LDA predicts that MgPbSSe in No. 156 has a volume of 29.9 Å³ per atom.